DFT (r2SCAN) run on AuLa3Mg3Ni2 (20-21) [P-62m, no. 189], no spin finished: surface energy σ = 0.9 J m⁻²
DFT-PBE run on spinel Ni3S4 (100), no spin finished: surface energy σ = 0.5 J m⁻²
DFT-PBE run on Os3Pa (111) [Pm-3m, no. 221] finished: surface energy σ = 2.1 J m⁻²
DFT (r2SCAN) run on AcRhSi (100) [P213, no. 198] finished: surface energy σ = 1.4 J m⁻²
DFT (r2SCAN) run on AcCaGe3 (010) [Cmcm, no. 63] finished: surface energy σ = 0.5 J m⁻²
DFT (r2SCAN) run on B2Ru3Th (10-10) [P6/mmm, no. 191] finished: surface energy σ = 2.3 J m⁻²
DFT (r2SCAN) run on Ti3N2S [P4/nmm], (001) surface finished: surface energy σ = 0.1 J m⁻²
DFT (r2SCAN) run on Ni2ZrSn [Fm-3m], (210) surface, no spin finished: surface energy σ = 1.8 J m⁻²